First-principles data

Compound & Space group & Functional & Remark & Result & lab value \\
\hline
NaCa2GaO4 & I-42m & MACE-MPA-0 (machine-learned potential) & doubtful: it relaxed to a cell whose proportions differ from the given one's by over 8%; without LO-TO splitting & highest-frequency Γ mode without LO–TO splitting 568 cm^-1 & - \\
NbO-type MoN & - & HSE06 hybrid DFT & - & calculated energy gap 0.0 eV & MoN (hexagonal, ordered, P63mc): band gap 0 eV (a metal, no gap) \\